compound; space group; case; theory; remark; result
Co2Rh3Ru; C2/m, no. 12; -; DFT (PBE); -; total magnetic moment per atom 0.48 μB per atom
SnInTe2; P4/mmm, no. 123; (001) biaxial strain, ε = -0.5%; r2SCAN meta-GGA; -; "DOS within ~0.2 eV of E_F 0.392 states/eV per atom; mean magnitude of the group velocity on the Fermi surface 6.257 10⁵ m/s; strain energy per atom 0.660 meV/atom; average in-plane stress (tensile positive) -0.395 GPa"
ordered Mg0.25Zn0.75O; P3m1, no. 156; (0001) biaxial strain, ε = -2%; DFT (PBEsol); doubtful; static dielectric constant 8.5
Sr3FeO4F; I4/mcm; -; PBE+U; -; volume per atom 15.1 A^3/atom